Computed values

Within GW (G0W0@r2SCAN), a neutral O interstitial in AgBiW2O8 (I-4) (24-atom cell) is found to have a computed widest gap near the Fermi level of 2.373 eV and a computed gap between filled and empty levels of 1.180 eV.